First-principles data

1. distorted cubic TaN(100) without adsorbates, surface Ta atom (bonded to 5 N, and to C of the adsorbate; 0.6 Å below the adsorbate-free surface's top heavy atom) beside intact adsorbed CF3COOH, coverage 0.65 per nm²: r2SCAN+rVV10 (remark: the thin slab distorts; the surface is metastable, as it has a lower form) minimum bond distance r_min(Ta–N) 2.21 Å, largest bond length d(Ta–N) 2.30 Å, Ta(surface)-C(adsorbate) bond distance 2.27 Å
2. IGZO (InGaZnO4), primary knock-on oxygen atom, layered, Ga/Zn-ordered structure, axes b < a < c, bonded to 1 Ga and 3 In, 182-atom cell at 0 K, kicked along [-1 0.76 0.51], 20° from pointing at a bonded neighbour, on a line that passes 0.8 Å from the In atom 2.1 Å ahead, one trajectory after a recoil of 29.7 eV: r2SCAN molecular dynamics (remark: may be off, as a trajectory didn't conserve energy well) PKA displacement at t = 312.67 fs 4.38 Å, PKA displacement at t = 470.16 fs 4.38 Å, PKA displacement at t = 702.66 fs 4.28 Å
3. a-InZnO (In:Zn = 1:5), H atom (of a hydroxyl; nearest O at 0.986 and 1.80 Å; its O has Zn at 2.02 Å (which has 4 O), In at 2.21 Å (6 O), In at 2.42 Å (5 O)) at interstitial H (charge -1; as a hydroxyl; nearest metals Zn at 2.5 Å, Zn at 2.5 Å, Zn at 2.6 Å, Zn at 2.7 Å and In at 2.9 Å): r²SCAN (remark: such values missed their lab check, which had only other elements; a learned potential made the glass; it may ionize in a larger cell; metals trap two of the electrons, and in HSE06 such forms are almost never as stable as charge +1; includes a lasting rearrangement of the glass) ²H C_Q 0.232 MHz, quadrupolar asymmetry parameter η_Q 0.03
4. LiF (bulk) [Fm-3m], etch reaction LiF(s) + en(g) → LiF(en)(g) (en = ethylenediamine): r2SCAN+rVV10 overall reaction energy, normalised to the number of atoms removed 1.62 eV
5. hydroxylated wurtzite ZnO(0001) (5.6 bridging OH/nm²), N atom (in C6H18HfN3; bonded to 2 C and Hf, and to Zn of the surface; one of 2 alike) of the adsorbed product of the step O-H* + Hf(NMe2)4 → O-Hf(NMe2)3* + HNMe2, coverage 0.92 per nm²: r2SCAN+rVV10 (remark: the slab has an unscreened polarization field; the product may have lower forms) minimum bond distance r_min(N–C) 1.46 Å, largest bond length d(N–C) 1.48 Å, z − z(top heavy atom of the adsorbate-free surface) 0.8 Å
6. anatase TiO2:Y,Li (1 Y replacing Ti, 1 interstitial Li, 16-formula-unit cell), lowest arrangement found, stress-free, space group P1: DD-PBE0 on r2SCAN+rVV10 geometries (remark: not checked against measurements) calculated electronic band gap 3.49 eV
7. HfNF* dissociation to HfN* + F* on HfN(100) (Hf/N termination): rev-vdW-DF2 (remark: this method missed its lab check) energy barrier for the surface reaction from the adsorbed initial state 1.11 eV
8. HfO2/SiO2/strained-Si0.75Ge0.25(001) stack (Si in-plane lattice parameter), Si atom (bonded to 1 F at 1.61 Å, 2 Ge at 2.34 to 2.35 Å and 1 Si at 2.42 Å; bonded to the added F; 0.7 Å into the Si0.75Ge0.25 from the Si0.75Ge0.25/SiO2 interface at the channel's lower face) at a Si dangling bond (backed by two Ge and one Si) with added F (charge 0; at the Si0.75Ge0.25/SiO2 interface at the channel's lower face) in a stack: HSE (remark: one small model of the interface; the alloy is an ordered stand-in) ground-state intrinsic atomic orbital (IAO) charge on the silicon atom 0.62 e
9. the reaction CH3O* → CH3* + O* on Si/Ti-terminated C54-TiSi2(131) (axes a < b < c): rev-vdW-DF2 (remark: this method missed its lab check) energy barrier for the surface reaction from the adsorbed initial state 1.42 eV
10. a-InGaO (In:Ga = 2:1), In atom (bonded to 6 O; 3.67 Å from the defect) at interstitial H (charge -1; as H on metal; nearest metals Ga at 1.5 Å, In at 2.5 Å, Ga at 2.6 Å, Ga at 3.1 Å and In at 3.4 Å): LAK on r2SCAN geometries (remark: such values missed their lab check, which had only other elements; a learned potential made the glass; usually not the lowest form at this charge; includes a lasting rearrangement of the glass) ¹¹⁵In C_Q 127 MHz
11. reaction HMe-amd* → Me-amd* + H* on Ni/Si-terminated NiSi(010) (axes b < a < c), HMe-amd: N,N'-dimethylacetamidine, Me-amd: N,N'-dimethylacetamidinate: r2SCAN+rVV10//rev-vdW-DF2 (remark: the same calculation in rev-vdW-DF2 missed its lab check) energy barrier for the surface reaction from the adsorbed initial state 0.96 eV, transition-state energy referenced to the vapor-phase reactant -1.75 eV
12. c-BN:Ge (F-43m) with Ge_N on 3.12% of N sites, 2.7×10²¹ cm⁻³, periodic array of neutral dopants, at the undoped r2SCAN lattice, site symmetry 3m, no spin-orbit coupling: TASK on r2SCAN geometries (remark: not checked against measurements; another form is close in energy, and other methods may prefer it) Ge character of the CBM 4.1 %, CBM exchange splitting ΔE_ex (minority − majority) 0.046 eV
13. a-InZnO (In:Zn = 1:2), Zn atom (bonded to 4 O at 1.95 to 1.99 Å) (the higher in coupling of 2 such), defect-free, quenched sample 7: r²SCAN (remark: such values missed their lab check; a learned potential made the glass) zinc-67 quadrupolar coupling C_Q 21.6 MHz, quadrupolar asymmetry parameter η_Q 0.06
14. gaseous Sc(SH)3, name: tris(sulfanyl)scandium: G0W0@ωB97X-D3(BJ)//ωB97X-D3(BJ) (remark: not checked against measurements) ionization energy of occupied level 1, counted from the highest, degenerate levels grouped 10.1 eV, ionization energy of occupied level 2, counted from the highest, degenerate levels grouped 10.2 eV, ionization energy of occupied level 3, counted from the highest, degenerate levels grouped 10.6 eV, ionization energy of occupied level 4, counted from the highest, degenerate levels grouped 11.4 eV, ionization energy of occupied level 5, counted from the highest, degenerate levels grouped 13.8 eV, ionization energy of occupied level 6, counted from the highest, degenerate levels grouped 14.2 eV
15. monoclinic hafnium oxide [P21/c, monoclinic], calcium at the hafnium position adjacent to niobium at the hafnium position, in its lowest form at each charge: HSE (remark: not checked against measurements) change in charged-state formation energy at E_F = VBM, q = -1, hydrostatic ΔV/V = -1.5% 78 meV, change in charged-state formation energy at E_F = VBM, q = -1, hydrostatic ΔV/V = +1.5% -74 meV, formation energy at -2% (001) biaxial strain relative to the unstrained crystal, charge state -1, Fermi level at the valence band maximum 242 meV, formation energy at +2% (001) biaxial strain relative to the unstrained crystal, charge state -1, Fermi level at the valence band maximum -250 meV, ΔE_f (q = -1, E_F = E_VBM) at -1% strain under uniaxial stress along [100] 69 meV, ΔE_f (q = -1, E_F = E_VBM) at +1% strain under uniaxial stress along [100] -74 meV
16. 1T-HfS2 [P-3m1], Mo on Hf's site: DD-RSH-CAM (remark: less sure for a partly filled d or f shell) (+/0) CTL above the VBM 0.29 eV, (+/0) CTL below the CBM 1.78 eV
17. niobium carbide (NbC) [Fm-3m, cubic], tin at the niobium position: PBEsol on r2SCAN geometries (remark: not checked against measurements; the ideal crystal is unstable in this method) dissolution energy of Sn with elemental bulk Sn and Nb as reference states 5.46 eV
18. substitutional Ru on the B site (Ru_B) in freestanding monolayer h-BN: rev-vdW-DF2 (remark: depends on the cell's size; not checked against measurements) charge-neutral formation energy using hcp ruthenium and alpha-boron as chemical-potential references 7.81 eV
19. magnesium aluminate (MgAl2O4) [Fd-3m, cubic], spinel structure, in tension along [111], other stresses relaxed: r²SCAN volume change at 15% tensile strain 11.3 %, volume change at 17.5% tensile strain 14.0 %, volume change at 20% tensile strain 17.0 %, volume change at 22.5% tensile strain 19.9 %, volume change at 25% tensile strain 23.0 %
20. zincblende Si0.5Ge0.5, palladium at the silicon position, an ordered alloy, charge +1, spin 1/2, about C3v symmetry, nucleus: Pd with 4 Ge at 2.43 to 2.45 Å, part of the defect, 2.43 Å from the atom with the most spin: DD-PBE0 on HSE06 geometries (remark: transition-metal guests' couplings missed their lab check; sensitive to the k-mesh; rough, as it's sensitive to the k-mesh; the orbital term is left out, and may be large) ¹⁰⁵Pd isotropic hyperfine coupling constant A_iso 1.09 MHz, axial term (A∥ − a)/2 of the hyperfine interaction with the palladium-105 nucleus -19.5 MHz
21. a-InGaZnO (In:Ga:Zn = 2:3:1), O atom (bonded to 2 In and 1 Ga; 3.58 Å from the defect) at interstitial H (charge +1; as a hydroxyl; nearest metals Zn at 2.3 Å, Zn at 2.4 Å, Ga at 2.4 Å, Ga at 2.5 Å and In at 3.0 Å): r²SCAN (remark: such values missed their lab check; a learned potential made the glass) ¹⁷O QCC (C_Q) 5.43 MHz, quadrupolar asymmetry parameter η_Q 0.71
22. vapor-phase oxidative addition (OA) step IrCl(CO)2 + SiH2Cl2 → IrH(SiHCl2)Cl(CO)2: ωB97M-V//ωB97X-D3(BJ) (remark: this method missed its lab check on transition metals' reaction enthalpies) ΔG_r at 1 bar and 400 °C -23.8 kJ mol⁻¹
23. SiH4* on Si-terminated HfSi(210) (cell axes b < c < a): detailed balance with unit sticking on RPBE//rev-vdW-DF2 (remark: the same calculation in rev-vdW-DF2 missed its lab check on binding energies) log10 of the thermal desorption rate constant k_des in s⁻¹ at 200 °C 10.5, log10 of the thermal desorption rate constant k_des in s⁻¹ at 300 °C 11.5, log10 of the thermal desorption rate constant k_des in s⁻¹ at 400 °C 12.1
24. a-InGaZnO (In:Ga:Zn = 1:1:2), Zn atom (bonded to 4 O; 2.82 Å from the defect) at interstitial H (charge -1; as H on metal; nearest metals Ga at 1.7 Å, In at 1.9 Å, Zn at 2.8 Å, Zn at 2.9 Å and Zn at 3.2 Å): r²SCAN (remark: not checked against measurements; a learned potential made the glass; usually not the lowest form at this charge; without the cell's charged background, about 0.2 eV higher per unit of positive charge; with the core hole its sign may differ) initial-state Zn 1s core-level shift (CLS) from the mean Zn binding energy in the defect-free film -0.15 eV, initial-state Zn 1s core-level binding energy shift relative to the same atom in the defect-free structure -0.16 eV